{"formula": "amorphous In-Zn oxide (In:Zn = 5:1)", "case": "O atom (bonded to 3 In and 1 Zn at 2.11 to 2.31 Å), defect-free, quenched sample 5", "xc": "HSE06 on r²SCAN geometries", "remark": "such values missed their lab check; a learned potential made the glass", "¹⁷O NMR quadrupolar coupling parameter C_Q [MHz]": 3.53}
{"formula": "beta-Ga2O3", "sg": "#12", "case": "In_Ga–V_O complex, charge +1, spin 1/2, on the Ga site with 4 O at a mean 1.84 Å and the O site with 3 Ga at a mean 1.91 Å, about Cs symmetry, nucleus: O with 2 Ga at 1.82 to 1.92 Å and 1 In at 2.05 Å, 2.05 Å from the atom with the most spin, mean of 2 alike", "xc": "PBEsol on HSE06 geometries", "remark": "this charge is never the stable one", "¹⁷O isotropic hyperfine coupling constant [MHz]": -27.6, "A_dip(¹⁷O) (A∥ = A_iso + 2A_dip) [MHz]": -10.2, "eQV_zz/h at the ¹⁷O nucleus [MHz]": 6.49, "atomic spin population (Voronoi partitioning) [electrons]": 0.064}
{"formula": "CH3CH2I* → C2H5* + I* on Cp-precovered Mo(110) (2.3 Cp/nm²)", "case": "1.75 nm² surface supercell", "xc": "rev-vdW-DF2", "remark": "not checked against measurements", "energy of reaction with all species adsorbed separately [eV]": -2.14}
{"formula": "GaSb-I", "case": "Si_Sb–V_Sb complex, charge state +2", "xc": "DFT-r2SCAN", "Bader charge on a single Ga atom at 5.2 Å from the defect centre [e]": 0.30, "q_Bader(Sb) averaged over 4 atoms 5.7 Å from the defect center [e]": -0.31, "q_Bader(Sb) averaged over 3 atoms 5.8 Å from the defect center [e]": -0.31, "Bader charge on a single Sb atom at 6.4 Å from the defect centre [e]": -0.30, "Bader charge on a single Sb atom at 6.6 Å from the defect centre [e]": -0.31}
{"formula": "the reactant complex of the gas-phase abstraction Ir(MeCp)(chd) + Cl → Ir(cyclo[CH2CHCHCHCHCH])(MeCp) + HCl", "case": "doublet; chd: 1,3-cyclohexadiene", "xc": "r²SCAN-D4//ωB97X-D3(BJ)", "remark": "not checked against measurements", "ΔH(298 K) relative to separated reactants [kJ mol⁻¹]": -174.8}
{"formula": "fourth intermediate in the aqueous cleavage of the Si-O bond of Si(OSiH3)F2-OSiH3 (a cluster model of SiO2) by OH⁻", "case": "6 further explicit waters, etchant at 1 mol/L, associative path; at this point: adduct", "xc": "ωB97M-V/SMD//B3LYP-D4", "Wiberg bond order between the central Si and the leaving O": 0.54, "IAO charge on the central Si atom [e]": 1.88, "IAO charge on the leaving O [e]": -1.01}
{"formula": "α-cristobalite SiO2(101) with 4.9 single silanols per nm²", "case": "etch step (*O)2SiCl2 + Cl2(g) → (*O)SiCl3 + *OCl (Cl2 breaking the Si-O back bond; once the site has reacted with 1 HCl), 1.63 nm² cell", "xc": "HSE06-D3(BJ)//r²SCAN+rVV10 with a ωB97M-V cluster correction", "remark": "r2SCAN+rVV10 missed its lab check on barriers; a lower path may exist", "Ea (from the adsorbed state) [eV]": 3.42, "TS energy relative to isolated reactants [eV]": 3.08, "activation energy of the reverse reaction [eV]": 1.79, "overall activation barrier ΔE‡ (largest uphill difference between any state and a subsequent one) [eV]": 3.42}
{"formula": "wurtzite GaN", "case": "Li_Ga–O_N complex, charge 0, spin 1/2, about Cs symmetry, nucleus: Ga with 4 N at 1.94 to 1.95 Å, 4.38 Å from the atom with the most spin, mean of 2 alike", "xc": "DD-PBE0 on HSE06 geometries", "remark": "the isotropic part lacks core polarization", "⁶⁹Ga isotropic hyperfine coupling [MHz]": -7.88, "b(⁶⁹Ga) (axial hf term, A∥ = a + 2b) [MHz]": 0.89}